r2SCAN+rVV10 run on AlP(100) covered by CdF2(110), coincidence cell 4 finished: work of separation = 2.23 J/m², shortest distance across = 1.72 Å, interface dipole = -0.788 eV